At the DFT-r2SCAN level, Ca on Ti's site in anatase TiO2 (space group I41/amd) (remark: this charge state isn't settled) shows a Bader charge of the Ca atom (defect charge +2) of 1.57 e.
According to r2SCAN+rVV10, a neutral Ca atom on Ga's site in clean GaN(000-1) 2x2, Ga adatom model (1.05 nm² slab cell) (remark: the polar slab has an unscreened field) has a Bader charge of the Ca atom (in an adatom's place) of 1.51 e, a Bader charge of the Ca atom (in the second atomic layer) of 1.53 e, a Bader charge of the Ca atom (in the fourth atomic layer) of 1.44 e and a Bader charge of the Ca atom (in the sixth atomic layer) of 1.45 e.